Computed values

Ca2TiPt3Si4 (space group P-4m2), neutral Pt vacancy (4-fold site), 30-atom cell by PBEsol => density of states within about 0.4 eV of the Fermi level 0.508 states/eV per atom
Rb3PtO4 (space group I4/mmm), neutral Rb vacancy (4-fold site), 32-atom cell by HSE06 => density of states within about 0.4 eV of the Fermi level 0.643 states/eV per atom
AlB2-type CrB₂, Sn replacing Cr, 5.56% Sn by HSE06 => density of states within about 0.4 eV of the Fermi level 0.176 states/eV per atom, spin polarisation near the Fermi level 14.72 %, net spin moment of the cell 39.56 μB, largest spin moment on one atom 2.533 μB
orthorhombic V₂NbMoTe₈ (space group Pmm2), neutral H in an interstitial position, 24-atom cell by BEEF-vdW => density of states within about 0.4 eV of the Fermi level 0.462 states/eV per atom, spin polarisation near the Fermi level -6.19 %, net spin moment of the cell 3.55 μB, largest spin moment on one atom 1.004 μB
rhombohedral SrMg₉Y₂ (space group R-3m) by r2SCAN+SOC => density of states within about 0.4 eV of the Fermi level 0.758 states/eV per atom
Sr3Ag2Zn2P4 (space group P-3m1) by PBEsol => density of states within about 0.4 eV of the Fermi level 0.098 states/eV per atom
Sc3RhGa3Si2 (space group P31m), Mg substituting for Sc, 1 in 9 by r2SCAN => density of states within about 0.4 eV of the Fermi level 0.277 states/eV per atom
hexagonal PdTe by r2SCAN => density of states within about 0.4 eV of the Fermi level 0.492 states/eV per atom
trilayer nickelate La₄Ni₃O₈, Ti replacing Ni (site 1 of 2), 1 in 6 by HSE06 => density of states within about 0.4 eV of the Fermi level 0.016 states/eV per atom, net spin moment of the cell 6 μB, largest spin moment on one atom 1.291 μB
trigonal Hf₃RhCu₂Al₃ (space group P31m), neutral Rh antisite on the Al site, 54-atom cell by r2SCAN => density of states within about 0.4 eV of the Fermi level 0.605 states/eV per atom
tetragonal TaNbSn (space group I4mm) by v2-sregTM => density of states within about 0.4 eV of the Fermi level 0.513 states/eV per atom
hexagonal Ta₃V₇Ge₆ (space group P-62m), neutral vanadium vacancy defect (8-fold site), 32-atom cell by rMS-RPBEl => density of states within about 0.4 eV of the Fermi level 0.690 states/eV per atom
tetragonal TiRh₄Zn₂Ge (space group P4/mmm), neutral Ti antisite on the Rh site, 32-atom cell by r2SCAN => density of states within about 0.4 eV of the Fermi level 0.431 states/eV per atom
orthorhombic TiVRu₄Ni₂ (space group Cmmm) by LDA => density of states within about 0.4 eV of the Fermi level 0.918 states/eV per atom
CoNi2Ir (space group P4/mmm) by rMGGAC => density of states within about 0.4 eV of the Fermi level 0.776 states/eV per atom, spin polarisation near the Fermi level -44.12 %, largest spin moment on one atom 2.286 μB
HfTiIr2Ni4Ge4 (space group I4mm) by r2SCAN+rVV10 => density of states within about 0.4 eV of the Fermi level 0.809 states/eV per atom
LaRuSn (space group C2/m) by HSEsol => density of states within about 0.4 eV of the Fermi level 0.338 states/eV per atom
1T-SiTe₂ (space group P-3m1) by r2SCAN (remark: doubtful) => density of states within about 0.4 eV of the Fermi level 0.349 states/eV per atom
monoclinic SnSi₄C (space group Cm) by LDA => density of states within about 0.4 eV of the Fermi level 0.132 states/eV per atom
tetragonal YbRhIn₅ (space group P4/mmm) by r2SCAN (remark: doubtful) => density of states within about 0.4 eV of the Fermi level 1.320 states/eV per atom
L12 TiPt3 (space group Pm-3m), Zr substituting for Pt, 3.7% Zr by r2SCAN => density of states within about 0.4 eV of the Fermi level 0.586 states/eV per atom
tetragonal HfTiAl₂ (space group P4/mmm), neutral Ti antisite on the Hf site, 32-atom cell by r2SCAN+SOC => density of states within about 0.4 eV of the Fermi level 0.747 states/eV per atom
orthorhombic Sc₇Te (space group Cmcm) by PBEsol (remark: doubtful: it relaxed to a cell whose proportions differ from the given one's by over 8%) => density of states within about 0.4 eV of the Fermi level 1.310 states/eV per atom
monoclinic CaPdGa₂Si (space group C2) by HSE06 => density of states within about 0.4 eV of the Fermi level 0.245 states/eV per atom
Ru7CoAl8 (space group Cmmm) by mBEEF => density of states within about 0.4 eV of the Fermi level 0.690 states/eV per atom
cubic NaBi₂ (space group Fd-3m), K replacing Na, 6.25% K by PBEsol (remark: doubtful) => density of states within about 0.4 eV of the Fermi level 0.312 states/eV per atom
cubic Cu₃AsS₄ (space group P-43m) by v2-sregTM => density of states within about 0.4 eV of the Fermi level 0.382 states/eV per atom
tetragonal Ag₄Zn₅ (space group I4/mmm), In replacing Zn (next to 4 Ag and 8 Zn), 1 in 15 by AM05 => density of states within about 0.4 eV of the Fermi level 0.233 states/eV per atom
tetragonal Ta₂VRh (space group P4₂/mmc), W replacing Ta, 1 in 16 by PBEsol => density of states within about 0.4 eV of the Fermi level 0.916 states/eV per atom
hexagonal ScTiNi₄Ga₂ (space group P-6m2), neutral Ni vacancy defect (next to 3 Ga, 4 Ni, 3 Sc and 1 Ti), 32-atom cell by WC => density of states within about 0.4 eV of the Fermi level 0.713 states/eV per atom
tetragonal Rh₃Ni₄ (space group I4/mmm) by LDA => density of states within about 0.4 eV of the Fermi level 1.769 states/eV per atom, spin polarisation near the Fermi level -13.59 %, largest spin moment on one atom 0.458 μB
monoclinic Zr₈CN₂ (space group C2/m) by MS-B86bl => density of states within about 0.4 eV of the Fermi level 0.651 states/eV per atom